Sc2CuGa8 (space group No. 123)
functional: BEEF-vdW
crystallographic density Dx: 6.05 g/cc
energy relative to competing phases: 18 meV per atom
D(EF): 0.36 per eV per atom